Simulation summary

Calculations on LaYAl2O6 (R32) (-2% biaxial strain in the (10-10) plane) with MACE-MPA-0 (machine-learned potential) yield a mean biaxial stress (tension positive) of -8.417 GPa.